Computed values

[HISS] tetragonal Ti5Zn4Al(101) (P4/mmm), film thickness 8.3 Å: DOS within ~0.2 eV of E_F = 0.290 states/eV per atom, degree of spin polarisation around E_F = -21.40 %, largest atomic spin magnetic moment = 1.653 Bohr magnetons
[PBEsol+D3] monoclinic AuAgC4N4 (P2/c), Zn_Ag center, substituted fraction x = 1/4: calculated largest energy gap near the Fermi level = 2.044 eV, calculated highest occupied to lowest unoccupied eigenvalue gap = 0.000 eV
[DFT-HSE06] K4Ta3NbO12 (Im-3m): calculated largest energy gap near the Fermi level = 3.294 eV, calculated highest occupied to lowest unoccupied eigenvalue gap = 3.294 eV
[DFT-PBEsol] orthorhombic Nb4Cu3 (Cmmm), Ta_Nb center (15-fold site), substituted fraction x = 1/16: DOS within ~0.4 eV of E_F = 0.873 states/eV per atom
[mBEEF] PtNiF2 (R-3m), (11-20) surface, 8.4 Å film: largest atomic spin magnetic moment = 1.740 Bohr magnetons
[DFT (LDA)] trigonal Al3N2As (P3m1), neutral Al_i center, vs. pure elements, 48 atoms/cell (remark: doubtful: it includes the strain energy of another functional's geometry): defect formation energy = 2.11 eV
[HSEsol] tetragonal VPt8(110) (I4/mmm), film thickness 17.6 Å: electron work function = 5.52 eV
[DFT-r2SCAN] orthorhombic Ca3TaN3(001) (Cmcm), film thickness 7.6 Å: γ_surf = 0.88 J/m^2
[optB88-vdW] WAs2 (C2/m), Ta substituting for W, 8.33% Ta: DOS within ~0.4 eV of E_F = 0.427 states/eV per atom
[OFR2] 1T-NbSe2 (P-3m1): DOS within ~0.4 eV of E_F = 0.552 states/eV per atom
[PET-OMat-S (machine-learned potential)] orthorhombic Mg3Y2Co2 (Cmmm): bulk modulus B = 48 GPa
[DFT-HSE06] ZrGe3O8 (P2): VRH shear modulus G = 90.56 GPa, E_VRH = 241.1 GPa, E_mix (ref. GeO2 and ZrO2, both Pbcn) = 49.12 meV atom⁻¹, ν_H = 0.331, longitudinal acoustic velocity (polycrystalline average) = 7.645 km s⁻¹, transverse sound velocity v_t of the polycrystalline aggregate = 3.844 km s⁻¹
[DFT-PBEsol] SrCuInS3 (Cmcm), I substituting for S (5-fold site), 1 in 18: substitutional energy = 0.70 eV
[DFT-HSE06] cubic Rb2ReBr6 (Fm-3m) (remark: not the ground state): calculated band gap = 2.47 eV
[LDA+SOC] orthorhombic SnZnTe2 (Pmmn) (remark: doubtful): DOS within ~0.4 eV of E_F = 0.151 states/eV per atom
[DFT-r2SCAN] triclinic Cd5Hg3Se6Te2 (P1), neutral V_Hg center (next to 4 Se), vs. pure elements, 32 atoms/cell: defect formation energy = 2.27 eV